orthorhombic Ag2 Ge1 S4 Sr1 (space group I222) / DFT-r2SCAN / net magnetic moment μ 0.00 μ_B/atom
Ba2ZnHfO5 (space group Imma) / DFT-r2SCAN / net magnetic moment μ 0.00 μ_B/atom
CsPtGa4Ge2 (space group P4/mmm) / r2SCAN+rVV10 / net magnetic moment μ 0.00 μ_B/atom
trigonal Al13 As1 P10 S3 (space group P3) / r2SCAN+rVV10 / net magnetic moment μ 0.00 μ_B/atom
monoclinic Al4 Ca1 Co2 Y1 (space group P21/m) / DFT-r2SCAN (remark: the magnetic order is undecided) / net magnetic moment μ 0.02 μ_B/atom
tetragonal Al7 Os5 Zn1 (space group I4mm) / DFT-r2SCAN / net magnetic moment μ 0.00 μ_B/atom
tetragonal Pt4 Ta1 (space group I4/m) / DFT-r2SCAN / net magnetic moment μ 0.00 μ_B/atom
tetragonal Ni1 Pd1 Ta1 (space group P4/nmm) / OFR2 / net magnetic moment μ 0.00 μ_B/atom
Y5GaTe4 (space group P-1) / r2SCAN+rVV10 / net magnetic moment μ 0.00 μ_B/atom
monoclinic B36 N36 Zn7 (space group Cm) / DFT-r2SCAN / net magnetic moment μ 0.00 μ_B/atom
TlMg11Se8S4 (space group P1) / HSEsol / net magnetic moment μ 0.00 μ_B/atom
monoclinic Bi1 Li1 O4 Ti1 (space group P21/c) / r2SCAN+rVV10 / net magnetic moment μ 0.00 μ_B/atom
trigonal Hf2 Li1 N3 (space group P-3m1) / DFT-PBEsol / net magnetic moment μ 0.00 μ_B/atom
orthorhombic Bi3 Ca2 F20 K3 Sr2 (space group Cmmm) / DFT-r2SCAN / net magnetic moment μ 0.00 μ_B/atom
tetragonal La1 O1 P1 Zn1 (space group P4/nmm) / DFT-r2SCAN / net magnetic moment μ 0.00 μ_B/atom
rhombohedral Sc2 Si1 Te1 (space group R-3m) / DFT-r2SCAN / net magnetic moment μ 0.00 μ_B/atom
monoclinic As4 Au1 La2 (space group Pm) / DFT-r2SCAN / net magnetic moment μ 0.00 μ_B/atom
monoclinic magnesium pyroarsenate (space group C2) / DFT-r2SCAN / net magnetic moment μ 0.00 μ_B/atom
rhombohedral ordered LiTa0.125Nb0.875O3 (space group R3) / DFT-r2SCAN / net magnetic moment μ 0.00 μ_B/atom
rhombohedral In15 Ir1 O24 (space group R-3) / DFT-HSE06 / net magnetic moment μ 0.00 μ_B/atom
orthorhombic Ge1 La1 Ru1 (space group Pnma) / DFT-r2SCAN / net magnetic moment μ 0.00 μ_B/atom
orthorhombic Al1 Lu1 Te3 (space group Pnnm) / HSE06+D3 / net magnetic moment μ 0.00 μ_B/atom
tetragonal O32 Si1 Ti15 (space group I-4m2) / r2SCAN+U / net magnetic moment μ 0.00 μ_B/atom
orthorhombic nickel monoboride (space group Pnma) / revTPSS / net magnetic moment μ 0.00 μ_B/atom
monoclinic Ge16 O48 Os1 Ti7 (space group P2) / DFT-HSE06 (remark: the magnetic order is undecided) / net magnetic moment μ 0.03 μ_B/atom
rhombohedral ordered Hf0.75Ti0.25C (space group R-3m) / DFT-r2SCAN / net magnetic moment μ 0.00 μ_B/atom
orthorhombic Al3 As2 Li1 S2 (space group Pmc21) / r2SCAN+rVV10 / net magnetic moment μ 0.00 μ_B/atom
tetragonal B4 Ga1 Mo4 (space group P-4m2) / DFT-r2SCAN / net magnetic moment μ 0.00 μ_B/atom
hexagonal boron trioxide (space group P-6) / DFT-r2SCAN / net magnetic moment μ 0.00 μ_B/atom
Tb2MgZrO6 (space group P21/c) / r2SCANh (remark: 4f moments left out) / net magnetic moment μ 0.00 μ_B/atom
tetragonal Cs1 Ge1 O2 Sc4 Te2 (space group P4/mmm) / DFT-r2SCAN / net magnetic moment μ 0.00 μ_B/atom
hexagonal Al1 Ni1 O7 Sm3 (space group P63) / DFT-r2SCAN (remark: 4f moments left out; the magnetic order is undecided) / net magnetic moment μ 0.17 μ_B/atom